First-principles data

Cs4AuBr3 in Cmmm, neutral Br vacancy (site 2 of 2), 32-atom cell | DFT-PBEsol | cell spin magnetic moment 1 μB | maximum spin magnetic moment on a single atom 0.020 μB